## the gas-phase protolysis Ru(CH2CHCH2)2(cod) + HCl → Ru(CH2CHCH2)(cod)Cl + CH3CHCH2, cod: 1,5-cyclooctadiene
r²SCAN-D4//ωB97X-D3(BJ) results
remark: the same calculation in ωB97M-V missed its lab check on activation energies
transition-state enthalpy at 298 K (relative to the separated reactants, singlet path, step 2 of 2): 65.5 kJ/mol

## gas-phase oxidative addition IrCp + CH4 → IrH(CH3)Cp
PBE0-D3(BJ)//ωB97X-D3(BJ) results
remark: the same calculation in ωB97M-V missed its lab check on activation energies; DFT didn't confirm the whole path; strong spin-orbit coupling is left out
transition-state enthalpy at 298 K (relative to the separated reactants, triplet path, step 2 of 2): -76.4 kJ/mol

## vapor-phase SiCl$_2$ insertion into a bond of CuI producing Cu(SiCl$_2$I)
CCSD(T)//ωB97X-D3(BJ) results
remark: the same calculation in ωB97M-V missed its lab check on activation energies; its basis overbinds saddles with such heavy atoms, so the barrier is probably too low
transition-state enthalpy at 298 K (relative to the separated reactants, singlet path, step 2 of 2): -103.0 kJ/mol

## protolytic elimination of HF from RhF$_6$ + HCl to form RhClF$_5$ in the gas phase
r²SCAN-D4//ωB97X-D3(BJ) results
remark: the same calculation in ωB97M-V missed its lab check on activation energies; DFT didn't confirm the whole path
transition-state enthalpy at 298 K (relative to the separated reactants, quartet path, step 2 of 2): 57.2 kJ/mol

## the gas-phase oxidative addition Ru(chd)(CO)2 + PH3 → RuH(PH2)(chd)(CO)2, chd: 1,3-cyclohexadiene
PBE0-D3(BJ)//ωB97X-D3(BJ) results
remark: the same calculation in ωB97M-V missed its lab check on activation energies
transition-state enthalpy at 298 K (relative to the separated reactants, singlet path, step 2 of 2): -58.4 kJ/mol

## gas-phase ligand-exchange reaction WO$_2$Cl$_2$ + BBr$_3$ → WO$_2$BrCl + BBr$_2$Cl
PW6B95-D3(BJ)//ωB97X-D3(BJ) results
remark: not checked against measurements
transition-state enthalpy at 298 K (relative to the separated reactants, singlet path, step 1 of 2): 29.7 kJ/mol

## the gas-phase ligand exchange TiH(N(CH3)2)2Cl + SiH4 → TiH2(N(CH3)2)2 + SiH3Cl
r²SCAN-D4//ωB97X-D3(BJ) results
remark: not checked against measurements; a lower saddle may exist; one step's saddle wasn't found in DFT
transition-state enthalpy at 298 K (relative to the separated reactants, singlet path, step 1 of 2): 110.9 kJ/mol

## the gas-phase ligand exchange Co(acac)2 + BCl3 → Co(acac)Cl + BCl2OC(CH3)(CHC(CH3)(O)), acac: acetylacetonate
ωB97M-V//ωB97X-D3(BJ) results
remark: not checked against measurements
transition-state enthalpy at 298 K (relative to the separated reactants, quartet path, step 2 of 2): -38.4 kJ/mol

## the gas-phase protolysis SiH(N(CH3)2)3 + HBr → SiHBr(N(CH3)2)2 + HN(CH3)2
PW6B95-D3(BJ)//ωB97X-D3(BJ) results
remark: the same calculation in ωB97M-V missed its lab check on activation energies
transition-state enthalpy at 298 K (relative to the separated reactants, singlet path, step 2 of 2): -23.2 kJ/mol

## gas-phase ligand exchange Rh(MeCp)(chd) + AlCl3 → Rh(chd)Cl + Al(MeCp)Cl2, chd: 1,3-cyclohexadiene
ωB97M-V//ωB97X-D3(BJ) results
remark: not checked against measurements; one step's saddle wasn't found in DFT
transition-state enthalpy at 298 K (relative to the separated reactants, singlet path, step 1 of 2): -18.8 kJ/mol

## protolytic elimination of HBr from Ta(OH)$_3$Br$_2$ + H$_2$O to form Ta(OH)$_4$Br in the gas phase
ωB97M-V//ωB97X-D3(BJ) results
remark: this method missed its lab check on activation energies
transition-state enthalpy at 298 K (relative to the separated reactants, singlet path, step 1 of 2): -15.4 kJ/mol

## gas-phase ligand exchange Rh(acac)(cod) + AlCl3 → Rh(cod)Cl + Al(acac)Cl2, acac: acetylacetonate, cod: 1,5-cyclooctadiene
PBE0-D3(BJ)//ωB97X-D3(BJ) results
remark: not checked against measurements; a lower saddle may exist; a far lower saddle may exist
transition-state enthalpy at 298 K (relative to the separated reactants, singlet path, step 1 of 2): -38.6 kJ/mol

## gas-phase ligand exchange Ru(CH3)Cp(CO)2 + Zn(C2H5)2 → Ru(C2H5)Cp(CO)2 + Zn(C2H5)(CH3)
r²SCAN-D4//ωB97X-D3(BJ) results
remark: not checked against measurements; DFT didn't confirm the whole path; a lower saddle may exist; part of the path wasn't followed, so the barrier may be higher
transition-state enthalpy at 298 K (relative to the separated reactants, singlet path): 107.9 kJ/mol

## gas-phase ligand-exchange reaction B(CH$_2$CH$_3$)$_2$(CH$_3$) + Zn(C$_2$H$_5$)$_2$ → B(CH$_2$CH$_3$)$_3$ + Zn(C$_2$H$_5$)(CH$_3$)
PBE0-D3(BJ)//ωB97X-D3(BJ) results
remark: not checked against measurements
transition-state enthalpy at 298 K (relative to the separated reactants, singlet path, step 2 of 2): 1.3 kJ/mol

## gas-phase ligand-exchange reaction B(CH$_2$CH$_3$)(CH$_3$)$_2$ + Zn(C$_2$H$_5$)$_2$ → B(CH$_2$CH$_3$)$_2$(CH$_3$) + Zn(C$_2$H$_5$)(CH$_3$)
PW6B95-D3(BJ)//ωB97X-D3(BJ) results
remark: not checked against measurements
transition-state enthalpy at 298 K (relative to the separated reactants, singlet path, step 1 of 2): 10.8 kJ/mol

## the gas-phase addition CrO2Cl2 + BCl3 → CrO(BCl2O)Cl3
PBE0-D3(BJ)//ωB97X-D3(BJ) results
remark: not checked against measurements; part of the path wasn't followed, so the barrier may be higher
transition-state enthalpy at 298 K (relative to the separated reactants, singlet path, step 1 of 2): 48.4 kJ/mol

## gas-phase reaction Ru(CH$_2$CHCH$_2$)$_2$(COD) + Al(CH$_3$)$_3$ → Ru(CH$_2$CHCH$_2$)(CH$_3$)(COD) + Al(CH$_2$CHCH$_2$)(CH$_3$)$_2$, cod: 1,5-cyclooctadiene
PBE0-D3(BJ)//ωB97X-D3(BJ) results
remark: not checked against measurements; part of the path wasn't followed, so the barrier may be higher
transition-state enthalpy at 298 K (relative to the separated reactants, singlet path, step 1 of 2): 101.1 kJ/mol

## gas-phase metathesis reaction Ir(C5HF6O2)(CO)2 + AlCl3 ⟶ IrCl(CO)2 + Al(C5HF6O2)Cl2, hfac: hexafluoroacetylacetonate
ωB97M-V//ωB97X-D3(BJ) results
remark: not checked against measurements
transition-state enthalpy at 298 K (relative to the separated reactants, singlet path, step 1 of 2): -57.4 kJ/mol

## gas-phase ligand-exchange reaction WO$_2$Cl$_2$ + In(CH$_3$)$_3$ → WO$_2$(CH$_3$)Cl + In(CH$_3$)$_2$Cl
PBE0-D3(BJ)//ωB97X-D3(BJ) results
remark: not checked against measurements; DFT didn't confirm the whole path; a lower saddle may exist; part of the path wasn't followed, so the barrier may be higher
transition-state enthalpy at 298 K (relative to the separated reactants, singlet path): -11.4 kJ/mol

## bimolecular oxidative-addition reaction between RuCl2(CO)2(g) and CH4(g) producing RuH(CH3)Cl2(CO)2(g)
r²SCAN-D4//ωB97X-D3(BJ) results
remark: the same calculation in ωB97M-V missed its lab check on activation energies; a lower saddle may exist
transition-state enthalpy at 298 K (relative to the separated reactants, singlet path, step 1 of 2): 17.0 kJ/mol

## the gas-phase ligand exchange SiH2I2 + TiCl4 → SiHClI2 + TiHCl3
ωB97M-V//ωB97X-D3(BJ) results
remark: not checked against measurements; part of the path wasn't followed, so the barrier may be higher
transition-state enthalpy at 298 K (relative to the separated reactants, singlet path): 110.6 kJ/mol

## gas-phase ligand exchange Rh(hfac)(CO)2 + Si2H6 → RhH(CO)2 + CF3C(O)CHC(CF3)OSiH2SiH3, hfac: hexafluoroacetylacetonate
ωB97M-V//ωB97X-D3(BJ) results
remark: not checked against measurements
transition-state enthalpy at 298 K (relative to the separated reactants, singlet path, step 1 of 2): 50.2 kJ/mol

## gas-phase protolysis NbH3Cp2 + HI → NbH3CpI + CpH
r²SCAN-D4//ωB97X-D3(BJ) results
remark: the same calculation in ωB97M-V missed its lab check on activation energies; one step's saddle wasn't found in DFT
transition-state enthalpy at 298 K (relative to the separated reactants, singlet path, step 2 of 2): 124.5 kJ/mol

## gas-phase ligand exchange via proton transfer PtF$_6$ + CH$_3$CH(CH$_3$)OH → Pt(CH$_3$CH(CH$_3$)O)F$_5$ + HF
ωB97M-V//ωB97X-D3(BJ) results
remark: this method missed its lab check on activation energies; DFT didn't confirm the whole path; strong spin-orbit coupling is left out
transition-state enthalpy at 298 K (relative to the separated reactants, triplet path, step 2 of 2): -61.6 kJ/mol

## gas-phase reaction CoCp(CO)2 + SiF(OSiH3)3 → CoF(CO)2 + Si(OSiH3)3(cyclo[CHCHCHCHCH]), second reactant: a molecular model of a fluoride; surface modeled: silica
PW6B95-D3(BJ)//ωB97X-D3(BJ) results
remark: not checked against measurements; another of the model's groups binds in the highest saddle, which may lie too low
transition-state enthalpy at 298 K (relative to the separated reactants, triplet path, step 2 of 2): 143.6 kJ/mol

## gas-phase ligand-exchange reaction W(CH$_3$)F$_5$ + Al(CH$_3$)$_3$ → W(CH$_3$)$_2$F$_4$ + Al(CH$_3$)$_2$F
PBE0-D3(BJ)//ωB97X-D3(BJ) (ωB97X-V for some structures) results
remark: not checked against measurements
transition-state enthalpy at 298 K (relative to the separated reactants, singlet path, step 2 of 2): -84.4 kJ/mol

## vapor-phase SiF$_2$ insertion into a bond of NiCl$_2$ producing Ni(SiClF$_2$)Cl
r²SCAN-D4//ωB97X-D3(BJ) results
remark: the same calculation in ωB97M-V missed its lab check on activation energies
transition-state enthalpy at 298 K (relative to the separated reactants, triplet path, step 2 of 2): -115.8 kJ/mol

## the gas-phase oxygen transfer Ru(CH3)Cp(CO) + N2O → RuO(CH3)Cp(CO) + N2
r²SCAN-D4//ωB97X-D3(BJ) results
remark: the same calculation in ωB97M-V missed its lab check on activation energies; one step's saddle wasn't found in DFT; a far lower saddle may exist
transition-state enthalpy at 298 K (relative to the separated reactants, triplet path, step 1 of 2): 104.2 kJ/mol

## gas-phase protolysis MoCp2Cl2 + N2H4 → Mo(NH2NH)Cp2Cl + HCl
PW6B95-D3(BJ)//ωB97X-D3(BJ) results
remark: the same calculation in ωB97M-V missed its lab check on activation energies
transition-state enthalpy at 298 K (relative to the separated reactants, singlet path, step 2 of 2): 43.1 kJ/mol

## bimolecular gas-phase O-transfer step from RhH(PF$_3$)$_3$ + N$_2$O to RhH(O)(PF$_3$)$_3$ + N$_2$
PW6B95-D3(BJ)//ωB97X-D3(BJ) results
remark: the same calculation in ωB97M-V missed its lab check on activation energies; a far lower saddle may exist
transition-state enthalpy at 298 K (relative to the separated reactants, triplet path, step 2 of 2): 178.5 kJ/mol

## gas-phase ligand-exchange reaction WHF$_5$ + AlH$_3$ → WH$_2$F$_4$ + AlH$_2$F
PW6B95-D3(BJ)//ωB97X-D3(BJ) results
remark: not checked against measurements; one step's saddle wasn't found in DFT
transition-state enthalpy at 298 K (relative to the separated reactants, singlet path, step 2 of 2): -159.5 kJ/mol

## gas-phase ligand-exchange reaction MoO$_2$Cl$_2$ + BBr$_3$ → MoO$_2$BrCl + BBr$_2$Cl
PW6B95-D3(BJ)//ωB97X-D3(BJ) results
remark: not checked against measurements
transition-state enthalpy at 298 K (relative to the separated reactants, singlet path, step 1 of 2): 30.2 kJ/mol